DFT results

Ag4Au4Ge (I4/mmm) by DFT (r2SCAN) -> ΔHf 0.02 eV atom⁻¹
Rb2AgPbF6 (I4/m) by DFT (r2SCAN) -> DOS at EF with SOC 0.16 per eV per atom
Sr(N3)2 (Fddd) by DFT (r2SCAN) -> stiffness matrix element C44 18.2 GPa, stiffness matrix element C55 13.1 GPa, stiffness matrix element C66 30.9 GPa
Sc5Si2As (I4/mcm) by DFT (r2SCAN) -> magnetization M 0.29 μ_B/atom
SrPd4Au2 (I4/mmm) by DFT (r2SCAN) -> ε2^inter(3 eV) 11, ε2^inter(5 eV) 4.6
Sr5Nb4O15 (P-3m1) by DFT (r2SCAN) -> shear modulus μ 57.3 GPa, Young's modulus of elasticity 150 GPa, Poisson ratio 0.31, ρ 5.45 g/cm^3, bulk modulus (K) 132 GPa, A^U 0.88 [observed: Sr5Nb4O15 (phase not stated): density 5.49 g/cm³ (from XRD lattice parameters)]
Ba4P2O (Cmce) by r2SCAN+rVV10 -> energy offset between the first and second valence bands 0.06 eV
Ti6VAl3 (P21/m) by DFT (r2SCAN) -> maximum local spin magnetic moment μ_spin within a sphere 1.87 μB
La5RuPt2 (C2/m), 99Ru Mössbauer spectrum by DFT (r2SCAN) -> isomeric shift of ruthenium referred to Ru metal 0.39 mm/s, Ru quadrupole interaction eQV_zz -0.30 mm/s, Ru-site Vzz -3.84 ×10²¹ V/m², electric field gradient asymmetry η at the ruthenium nucleus 0.32
CeAu2Al2 (P4/nmm) by DFT (r2SCAN) -> Drude plasma frequency 3.70 eV, RMS Fermi velocity 4.41 ×10⁵ m/s, λ × ρ0 17.4 ×10⁻¹⁶ Ω m², minimum unscreened plasma frequency 2.86 eV, highest plasma frequency ωp in any direction 4.06 eV, figure of merit ρλ along the optimal transport axis 15.1 ×10⁻¹⁶ Ω m²
CuPd2Te6 (P-31m) by r2SCAN+rVV10 -> Drude plasma frequency 5.22 eV, RMS Fermi velocity 7.01 ×10⁵ m/s, λ × ρ0 13.5 ×10⁻¹⁶ Ω m², minimum unscreened plasma frequency 5.20 eV, highest plasma frequency ωp in any direction 5.25 eV, figure of merit ρλ along the optimal transport axis 13.4 ×10⁻¹⁶ Ω m²
La5Si2B8 (P4/mbm) by DFT (r2SCAN) -> colour parameter L* 73, a* -6, CIELAB b* (+ yellow, − blue) 6, C* value in CIELAB color space 9
CuFeCr2O7 (P1) by r2SCAN+U -> stiffness matrix element C11 181 GPa, stiffness matrix element C12 85.6 GPa, stiffness matrix element C13 65.0 GPa, stiffness matrix element C22 163 GPa, stiffness matrix element C23 59.2 GPa, stiffness matrix element C33 160 GPa
Ta4BC2 (Cmcm) by DFT (r2SCAN) -> R at λ = 450 nm 48 %, R at λ = 550 nm 55 %, R at λ = 633 nm 59 %, R at λ = 650 nm 59 %
VF3·2H2O (P21/c) by r2SCAN+U+rVV10 -> ΔHf -1.95 eV atom⁻¹
BaMgPdSn2 (P4/nmm), Mössbauer hyperfine parameters of 119Sn by DFT (r2SCAN) -> ⟨δ⟩ relative to CaSnO3 or SnO2 1.98 mm/s
La4SbPSe2 (P2/m) by r2SCAN+rVV10 -> ΔHf -1.99 eV atom⁻¹
KNaCoO3 (C2/c) by r2SCAN+U -> K-site Vzz 2.04 ×10²¹ V/m², electric field gradient asymmetry η at the potassium nucleus 0.64, absolute value of eQV_zz/h at the potassium nucleus 2.98 MHz, highest NQR transition frequency for K 1.59 MHz, Na-site Vzz 0.80 ×10²¹ V/m², electric field gradient asymmetry η at the sodium nucleus 0.95
Ni4Al11 (P-1) by DFT (r2SCAN) -> width of the energy range where the principal components of Re ε differ in sign 0.00 eV, ⟨ε2^inter⟩ (800–2500 nm) 64
Sr4N2Se (Cmcm) by DFT (r2SCAN) -> average net Bader charge per Sr atom 1.38 e, average net Bader charge per N atom -2.01 e, average net Bader charge per Se atom -1.52 e
Cs2V2O5 (C2/m) by r2SCAN+U -> average net Bader charge per Cs atom 0.85 e, average net Bader charge per V atom 2.10 e, average net Bader charge per O atom -1.18 e
Ti3Ni2Rh2 (C2/m) by DFT (r2SCAN) -> R at λ = 450 nm 58 %, R at λ = 550 nm 57 %, R at λ = 633 nm 59 %, R at λ = 650 nm 59 %
Cu9V4O18Cl2 (P-1) by DFT (r2SCAN) -> stiffness matrix element C44 45.4 GPa, stiffness matrix element C55 27.0 GPa, stiffness matrix element C66 36.4 GPa, stiffness matrix element C14 -11.3 GPa, stiffness matrix element C15 4.5 GPa, stiffness matrix element C16 -16.6 GPa
Mg2RuPt9 (P4/mmm) by DFT (r2SCAN) (remark: metallic, and in good metals electrons carry most of the heat) -> Pugh's ductility index (B/G) 2.32, P-wave velocity VP 4.43 km s⁻¹, transverse acoustic velocity 2.32 km s⁻¹, average sound velocity 2.59 km s⁻¹, ΘD 312 K, amorphous limit of the lattice thermal conductivity 0.82 W/m·K